First-principles data

| Crystal | System | Functional | Remark | C_Q (e²qQ/h) of ⁶⁷Zn [MHz] | ηQ |
|---|---|---|---|---|---|
| amorphous InGaZnO4 of low density (5.53 g/cm³) | Zn atom (neighbours O at 1.91, 1.97, 1.97 and 2.07 Å; nearest metal In at 2.93 Å; 2.52 Å from the defect) at interstitial H (charge +1; as a hydroxyl; nearest metals Zn at 2.5 Å, Ga at 2.7 Å, In at 2.8 Å, Zn at 2.9 Å and Zn at 3.0 Å) | r2SCAN | such values missed their lab check; a learned potential made the glass | 22.2 | 0.42 |